## rhombohedral ErTi$_2$Fe$_9$(10$\bar{1}$1) surface (space group R$\bar{3}$m, rhombohedral)
DFT-r2SCAN results
E$_{vac}$ − E$_F$: 3.49 eV

## orthorhombic Ti$_3$Sn$_7$O$_{20}$ (space group Cmmm, orthorhombic)
G₀W₀@r2SCAN, before the exciton results
theoretical G₀W₀ quasiparticle gap (excitonic effects neglected): 4.13 eV

## hexagonal DyCd$_2$ (space group P6/mmm, hexagonal)
DFT-r2SCAN results
elongation ratio of the Wulff shape: 1
flatness of the Wulff construction: 1.25
mean surface energy of the equilibrium morphology: 1.04 J/m²
formation energy at a particle size of 5 nm: -0.181 eV/atom
Wulff crystal sphericity: 0.95
{0001} Wulff area fraction: 1.7 %

## monoclinic Li$_5$BiO$_5$ (space group C2/m, monoclinic)
DFT-HSE06 results
theoretical direct gap E$_g$^dir: 3.54 eV